compound, space group, method, interband ε2 (0.5 eV), interband ε2 (0.75 eV), interband ε2 (1 eV), interband ε2 (1.25 eV), interband ε2 (1.5 eV), interband ε2 (2 eV)
Sr4AgAuN2, Amm2, DFT (r2SCAN), 13, 2.7, 3.8, 9.0, 16, 14